Simulation summary

r2SCAN+rVV10 run on perovskite modification of KNbO3, biaxially strained (110) film, ε = 0%, space group R3m (remark: not checked against measurements; one mode may be slightly unstable) finished: share of O in the valence band edge = 1, share of Nb in the conduction band edge = 0.83, share of O in the conduction band edge = 0.15
HSE06 (partly with r2SCAN force constants) + T-matrix and Boltzmann transport run on 4H-SiC [P63mc], point defect Zn(i), 4H polytype, neutral charge state, defect concentration 1 × 10²⁰ cm⁻³ (remark: the same calculation in r2SCAN missed its lab check; from a small supercell, whose images affect the defect strongly) finished: mean phonon-defect scattering rate from the force-constant change alone (2 THz) = 0.10 ns⁻¹, mean phonon-defect scattering rate from the force-constant change alone (3 THz) = 0.60 ns⁻¹, mean phonon-defect scattering rate from the force-constant change alone (4 THz) = 2.3 ns⁻¹, mean phonon-defect scattering rate from the force-constant change alone (6 THz) = 24 ns⁻¹, mean phonon-defect scattering rate from the force-constant change alone (8 THz) = 140 ns⁻¹, mean phonon-defect scattering rate from the force-constant change alone (12 THz) = 130 ns⁻¹
r2SCAN ΔSCF on r2SCAN+rVV10 geometries run on bare (101) surface of anatase TiO2, surface Ti atom (bonded to 5 O, and to N of the adsorbate; 0.7 Å below the adsorbate-free surface's top heavy atom) beside intact adsorbed benzotriazole, adsorbed at a surface density of 0.86 × 10¹⁴ per cm² (remark: its lab check passed, but had no case like this; its calibration, in a metal, may not carry over; less sure, as electrons probably drifted into a level that the hole pulls down; less sure for a transition metal in a compound) finished: core-level Ti 2p3/2 binding energy (from the vacuum level of the adsorbate-free surface, calibrated to one measured line) = 463.37 eV
RPBE run on Ta diffusion along the Σ7 (21-30)[0001] symmetric tilt grain boundary in hcp Ru (remark: the same calculation in r2SCAN missed its lab check) finished: migration barrier of the pair of substitutional Ta and a vacancy on Ru sites (along [4-510]) = 2.56 eV
RPBE on r2SCAN geometries run on Zr substituting for W in amorphous Ni55W45, mean of the per-site values (remark: the same calculation in r2SCAN missed its lab check; a learned potential made the glass; some hops end in hardly any well; only 1 site gave a value; sites were chosen for an easy hop of the host's atom) finished: activation energy of the vacancy hop relative to W's own (barrier difference less binding) = -0.87 eV
PW6B95-D3(BJ)//ωB97X-D3(BJ) run on protonolysis reaction GaF3(g) + PH3(g) → Ga(PH2)F2(g) + HF(g) finished: reaction enthalpy at 298 K = 6.3 kJ/mol
binary-encounter-Bethe (BEB) theory on G0W0 levels//ωB97X-D3(BJ) run on gaseous Mo(iPr)Cl5, name: pentachloro(isopropyl)molybdenum (remark: not checked against measurements) finished: total electron-impact ionization cross section at 10 eV = 0.0481 Å², total electron-impact ionization cross section at 12 eV = 1.22 Å², total electron-impact ionization cross section at 15 eV = 5.23 Å², total electron-impact ionization cross section at 20 eV = 12.9 Å², total electron-impact ionization cross section at 30 eV = 23.0 Å², total electron-impact ionization cross section at 50 eV = 30.7 Å²
harmonic transition-state theory on rev-vdW-DF2 run on the reaction CH4* → CH3* + H* on Mo(321) precovered with 7.2 CH3 per nm², 1.11 nm² cell (remark: this method missed its lab check on clean surfaces' barriers; the search may have missed a lower arrangement of the layer) finished: log10 of the forward rate constant in s⁻¹ (200 °C) = 1.0, log10 of the forward rate constant in s⁻¹ (300 °C) = 2.6, log10 of the forward rate constant in s⁻¹ (400 °C) = 3.7, log10 of the backward rate constant in s⁻¹ (300 °C, per site at unit coverages) = 0.9, log10 of the reaction probability per collision from the gas (300 °C, if the layer doesn't block it) = -8.7
r2SCAN run on amorphous Ga2O3, Ga atom (bonded to 5 O; 3.42 Å from the defect) at an O vacancy (charge 0; the missing O was bonded to 3 Ga; nearest metals Ga at 1.6 Å, Ga at 1.7 Å, Ga at 1.8 Å, Ga at 3.2 Å and Ga at 3.4 Å) (remark: not checked against measurements; a learned potential made the glass; with the core hole its sign may differ) finished: initial-state Ga 1s binding-energy shift (relative to its element's mean in the defect-free film) = -0.41 eV, initial-state Ga 1s binding-energy shift (relative to the same atom without the defect) = -0.02 eV
r2SCAN on r2SCAN+rVV10 geometries run on a-InGaZnO4, reaction Zn-O + H2 → Zn-H + H-O of one molecule with one Zn-O bond, at the bond with the most stable TS found (remark: barely checked against measurements; a learned potential made the glass; probably about 0.2 eV too low, to judge by coupled cluster on molecules; the search is unsure in glasses with a metal; reducing the cations instead may be far more favourable) finished: activation barrier (from the molecule's lowest state beside the bond) = 0.92 eV
HSE06-D3(BJ) run on β-Si3N4(10-10) surface terminated with 4.5 NH2 and 4.5 NH per nm², band of the rock of CH3 bonded to Si (the highest in wavenumber of 3 such; 3 modes per cell) at the reacting site after the step N-H* + SiMe3(NMe2) → N-SiMe3* + HNMe2, 1.3 nm² surface cell (remark: not checked against measurements; the product may have lower forms) finished: infrared intensity (per cell, field normal to the surface) = 55 km/mol
r2SCAN run on Al3Sc [Pm-3m], Ca on Sc's site finished: Bader charge of Ca = 1.07 e, magnetic moment of Ca = 0 μB, relaxation volume = 8.6 Å³, shortest Ca-Al distance = 2.93 Å
harmonic transition-state theory on RPBE//rev-vdW-DF2 run on reaction Ir(CH2CHCHCH2)(Cp)* + O* → Ir(cyclo[CCHCHCHCH])(CH2CHCHCH2)* + OH* on Ir(111) (remark: an adsorbate's ring lies on the surface, and has nearly left its metal; a lower path, on which other bonds change too, may exist) finished: log10 of the backward rate constant in s⁻¹ (300 °C, per site at unit coverages) = -4.7
r2SCAN+rVV10 run on HCOOH on the 2×1 Ge(100) surface, each dimer half OH- and half H-terminated, with the OH ends all on one side of the row, 0.78 intact molecules per nm² finished: shortest hydrogen bond (O-H···O, from the adsorbate's H to the acceptor) = 1.54 Å, largest change in O-H bond length on adsorption = 0.054 Å, largest change in C-O bond length on adsorption = -0.040 Å, largest change in C-H bond length on adsorption = 0.001 Å
ωB97M-V/SMD//B3LYP-D4 run on the aqueous cleavage of the Si-N bond of Si(OSiH3)(NH2)2-NHSiH3 (a cluster model of silicon oxynitride) by HF with H3PO4, 3 further explicit waters, etchant at 1 mol/L, its parts already together, associative path (remark: this method missed its lab check; the change with temperature is unreliable; probably overstates the barrier, as another protonated group would leave first; another of the molecules may react from a side branch more easily; ωB97M-V's Si-N barriers are far below those from measured etch rates) finished: Gibbs energy barrier at 80 °C (largest rise from the reactants or any minimum reached first, even off the path) = 80.4 kJ/mol, log10 of the Eyring rate per bond in s⁻¹ (80 °C, 1 mol/L of preassociated etchant) = 1.0, Gibbs energy barrier at 160 °C (largest rise from the reactants or any minimum reached first, even off the path) = 79.6 kJ/mol, log10 of the Eyring rate per bond in s⁻¹ (160 °C, 1 mol/L of preassociated etchant) = 3.4
LAK on r2SCAN geometries run on amorphous mixed oxide of indium, gallium and zinc in the atomic proportions 1:1:2, O atom (bonded to 2 In and 1 Zn at 1.96 to 2.07 Å), quenched structure 8, no defects (remark: such values missed their lab check; a learned potential made the glass) finished: quadrupole coupling C_Q of ¹⁷O = 3.56 MHz
r2SCAN run on HfB2 [P6/mmm], one added atom of chromium, B-site kick-out, with the displaced B kept in the cell finished: magnetic moment of Cr = 2.04 μB, relaxation volume = 25.9 Å³, shortest Cr-B distance = 1.95 Å
ωB97M-V//r2SCAN+rVV10 run on (110) surface of MgF2, reaction Mg* + F* + Hdmae(g) → Mg(dmae)* + HF(g) (dmae = 2-dimethylaminoethoxide) at a top Mg atom (originally bonded to 5 F), 1.58 nm² supercell (remark: not checked against measurements) finished: reaction energy of the ligand's uptake = -0.61 eV
PBEsol on HSE06 geometries run on GaAs, point defect Pt(Ga), charge +1, spin 1, about Cs symmetry, nucleus: Pt with 4 As at 2.42 to 2.44 Å, part of the defect and with the most spin (remark: transition-metal guests' couplings missed their lab check; the ground state is unsure; sensitive to the k-mesh; the orbital term is left out, and may be large) finished: axial ¹⁹⁵Pt hyperfine coupling b (A∥ = a + 2b) = -80.7 MHz
DD-RSH-CAM run on zinc-blende GaP [F-43m], interstitial Mn (remark: a lower state may be missing; less sure for a partly filled d or f shell; this method missed its lab check) finished: transition level above valence band (+2/+1) = 1.77 eV, transition level below conduction band (+2/+1) = 0.54 eV, transition level above valence band (+1/0) = 2.11 eV, transition level below conduction band (+1/0) = 0.20 eV
r2SCAN-D4//ωB97X-D3(BJ) run on the product complex of the gas-phase ligand exchange SiH(N(CH3)2)3 + Zn(C2H5)2 → Si(CH2CH3)(N(CH3)2)3 + ZnH(C2H5), singlet (remark: not checked against measurements) finished: enthalpy at 298 K relative to the separated reactants = -77.6 kJ/mol
r2SCAN run on near-interface Si vacancy bearing 3 H atoms in the Si2N2O/Si(001) stack, at a depth of 3.5 Å in the Si from interface 1 (remark: one site in one model; a nearby site is lower; a lower state of another sort isn't counted; a broken-symmetry spin state; an unsure charge correction; not checked against measurements) finished: binding energy (positive if bound) relative to 3 free H atoms (charge +2 before and after) = 11.30 eV, binding energy (positive if bound) relative to 3 free H atoms (charge -1 before and after) = 9.63 eV
optB86b-vdW run on bilayer of GaSe-type Ga2SeTe (Te-Ga-Ga-Se from the bottom) on SnSe2 in AbC AbbA stacking, stacking listed bottom to top, anions in uppercase, layers strained to a common in-plane lattice constant (remark: not checked against measurements; rough, as the gap is nearly or fully closed) finished: electrostatic potential step (vacuum above minus below) = 60.9 mV, interlayer shear mode of rigid layers = 16.2 cm-1, interlayer breathing mode of rigid layers = 24.3 cm-1
HSE06 ΔSCF on r2SCAN+rVV10 geometries run on (-111)-oriented monoclinic HfO2 after surface hydroxylation (2.3 × 10¹⁴ terminal and 2.3 × 10¹⁴ bridging OH groups/cm²), I atom (bonded to Hf of the surface) of intact adsorbed SiI4, adsorbed at a surface density of 0.76 × 10¹⁴ per cm² (remark: not checked against measurements; partly dissociated, with a bond stretched by over 18%; at best metastable, as a reacted form is lower) finished: core-level I 3d5/2 binding-energy shift (relative to I bonded to Si in gaseous SiI4) = -2.49 eV